DFT results

| Compound | Space group | System | Functional | Remark | Result |
|---|---|---|---|---|---|
| InHg2Er | Fm-3m | - | DFT (LDA) | - | formation energy -0.46 eV/atom |
| Sn6Zn7K4Sb10(0001) surface | R3m | - | DFT-r2SCAN | may be polar | surface energy 0.45 J/m2 |
| BaSnF6 (barium hexafluorostannate) | R-3 | - | DFT-r2SCAN | - | shear modulus 26 GPa; Young's modulus 65 GPa |
| Ra7Th(BO3)6 | R-3 | - | DFT-r2SCAN | - | volume 16.8 Å³/atom |
| TaLiCs2O4(012) surface | Pca2_1 | - | DFT-r2SCAN | may be polar | surface energy 0.32 J/m2 |
| NiSmBN | P4/nmm | - | DFT-r2SCAN | - | bulk modulus 184 GPa |
| Mg2La8P3S6 | R-3m | wavelength: 555, thickness: 200 | PBEsol, for the best-conducting or the mean polarisation | - | energy of the lowest plasmon for the best-conducting or the mean polarisation 1.74 eV |
| Ni5CoSi2 | P4/mmm | - | DFT-r2SCAN | - | shear modulus 129 GPa; Young's modulus 327 GPa |
| AgMnO4 (silver(I) permanganate) | I4_1/a | - | DFT-r2SCAN | - | formation energy -0.96 eV/atom |
| VTaTiO6 | P4_2nm | - | HSE06, on the structure from r²SCAN | - | electronic permittivity 5.45 |
| KTe2 | Immm | - | r²SCAN+rVV10 | - | density 4.37 g/cm³; energy above competing phases 51 meV/atom; cohesive energy 2.63 eV/atom; states at Fermi level 0.28 per eV per atom |
| Tl2Ba2Mg11Sb2F34 | P-1 | - | DFT-r2SCAN | - | lattice thermal conductivity in r2SCAN at 300 K in the best direction 1.11 W/(m K) |
| Hg2SeS | Pna2_1 | - | DFT-r2SCAN | - | volume 27.9 Å³/atom |
| Zn2YPr2Ca | P4mm | - | DFT-r2SCAN | - | highest vibration at Γ, without the longitudinal shift 157 cm⁻¹; lowest optical vibration 48 cm⁻¹; frequency of Ca in step with its own copies 118 cm⁻¹ |
| W2TaB(112) surface | Pmmn | - | DFT-r2SCAN | - | surface energy 3.56 J/m2 |
| Nb2TaCs3O6F6 | Pc | - | DFT-r2SCAN | - | volume 16.9 Å³/atom |
| NbTaTi2Dy2Ca2O8N4 | P1 | - | DFT-r2SCAN | - | formation energy -2.81 eV/atom |
| InPd(221) surface | Pm-3m | - | DFT-r2SCAN | - | work function 4.40 eV |
| ScSbSe3 | Pnma | - | r²SCAN+D4 | - | net magnetic moment 0.00 μB/atom |
| AuBiPb3S5 | R3m | - | rev-vdW-DF2 | - | volume 27.7 Å³/atom |
| TaTiSrTl5Se8 | P2 | - | DFT-HSE06 | - | theoretical least direct gap 2.50 eV; theoretical band gap with spin-orbit coupling 2.30 eV |
| CsCdP | I41/acd | - | r²SCAN+rVV10 | - | formation energy -0.44 eV/atom |
| Al3Te5 | P2_1/c | - | DFT-r2SCAN | - | bulk modulus 23 GPa |
| AgCs5Si3Te9 | P2_13 | temperature: 300 | Boltzmann equation in r²SCAN+rVV10 | - | mean width of the phonons, as a share of their frequency, in r2SCAN with dispersion forces at 300 K 9.2 % |